DD-PBE0 on HSE06 geometries gives a F_O-C_Al pair in α-Al₂O₃ (No. 167) (charge +3, spin 1/2, about C1 symmetry, nucleus: O with 3 Al at 1.88 to 2.00 Å, with the most spin) a ¹⁷O hyperfine coupling (A_xx + A_yy + A_zz)/3 of -59.6 MHz, an electron–nuclear dipolar coupling constant T for ¹⁷O (A∥ = A_iso + 2T) of -125 MHz, a ¹⁷O nuclear quadrupole coupling e²Qq/h of -12.9 MHz and a Voronoi spin population of the atom of 0.802 electrons.